DFT results

We ran r²SCAN+rVV10 on the (3 3 1) surface of RuMoV<sub>2</sub> in Fm-3m and found that its work function is 4.27 eV.
When AlSrSiN<sub>3</sub> in Cc is calculated with r²SCAN+rVV10, the density is 4.21 g/cm³, the energy above competing phases is 1 meV/atom and the cohesive energy is 5.68 eV/atom. Experiment gives AlSrSiN3 (orthorhombic, Cmc21) a density of 4.145 g/cm³ (calculated from X-ray cell).
When Hf4PdAu in P4/mmm is calculated with r²SCAN, the bulk modulus is 144 GPa.
When W<sub>2</sub>TlKCs<sub>2</sub>S<sub>8</sub> in Pmc2<sub>1</sub> is calculated with HSE06+D3, the net moment is 0.00 μB/atom.
We ran PBEsol on Sc<sub>9</sub>Pb<sub>2</sub>N<sub>6</sub>S<sub>2</sub> in P-3m1 and found that its bulk modulus is 122 GPa.
When B<sub>37</sub>N<sub>35</sub> in Pm is calculated with r²SCANh, the energy of formation is -1.29 eV/atom.
We ran r²SCAN+rVV10 on the (10-14) surface of KLaO2 in R-3m and found that its semilocal ionisation energy is 4.06 eV and its semilocal electron affinity is -0.12 eV.
We ran r²SCAN+U on Mo<sub>2</sub>ZnLi<sub>2</sub>O<sub>8</sub> in R3 and found that its volume is 15.1 Å³/atom.
When Ag<sub>2</sub>W<sub>2</sub>O<sub>7</sub> (silver ditungstate) in P-1 is calculated with r²SCAN, the net moment is 0.00 μB/atom.
We ran r²SCAN on Mg3NiTi4O12 in R-3 and found that its theoretical band gap is 2.64 eV.
We ran the study of a defect (r²SCAN, along one configuration coordinate) on the point defect Ni<sub>Cu</sub> in CdCu<sub>2</sub>GeSe<sub>3</sub>S in Cm and found that its room-temperature width of the acceptor's emission band is 0.18 eV.
When SrCuF4 in Pnma is calculated with HSE06, the theoretical least direct gap is 4.47 eV and the theoretical band gap with spin-orbit coupling is 4.44 eV.
We ran r²SCAN+rVV10 on the (0001) surface of La5Sn3Se in P63/mcm and found that its surface energy is 1.02 J/m2.
We ran r²SCAN+rVV10 on Na2Si7As6 in P21/m and found that its shear modulus is 21 GPa and its Young's modulus is 53 GPa.
When HgY<sub>26</sub>La<sub>4</sub>N<sub>30</sub> in Pmmm is calculated with r²SCAN, the elongation of the equilibrium shape is 1, the flatness of the equilibrium shape is 6.33, the share of the equilibrium shape on its main form of face is 76 %, the mean surface energy of the equilibrium shape is 0.33 J/m², the formation energy of a 5 nm particle is -1.764 eV per atom and the sphericity of the equilibrium shape is 0.54.
When NiLaBH in P4/nmm is calculated with r²SCAN, the density is 6.34 g/cm³, the cohesive energy is 4.77 eV/atom and the states at Fermi level is 0.641 per eV per atom.
When Zr<sub>35</sub>La in P-6m2 is calculated with PBEsol, the shear modulus is 32 GPa and the Young's modulus is 87 GPa.
When RuLa<sub>3</sub>SbSiO<sub>2</sub>Br in P4/nmm is calculated with r²SCAN+rVV10, the net moment is 0.00 μB/atom.
We ran r²SCAN+rVV10 on Li2MgSiTe3Se in Cm and found that its density is 3.91 g/cm³, its energy above competing phases is 39 meV/atom and its cohesive energy is 3.32 eV/atom.
When Sn<sub>3</sub>Mg<sub>7</sub>BiLiO<sub>16</sub> in P1 is calculated with r²SCAN, the energy of formation is -2.32 eV/atom.
When ScNiAl in Pnma is calculated with r²SCAN, the bulk modulus is 117 GPa.
We ran r²SCAN+U on Ga<sub>3</sub>CoO<sub>6</sub> in P2<sub>1</sub>/m and found that its energy of formation is -1.91 eV/atom.
We ran r²SCAN+U on the point defect Cu<sub>i</sub> in Mo<sub>3</sub>WV<sub>4</sub>O<sub>22</sub> in Cc (remark: may include the filling of a band) and found that its binding energy of one added Cu atom is -0.04 eV.
We ran r²SCAN+rVV10 on Sn<sub>2</sub>ZrO<sub>4</sub> in P2<sub>1</sub>/c and found that its density is 5.91 g/cm³, its energy above competing phases is 54 meV/atom and its cohesive energy is 5.88 eV/atom.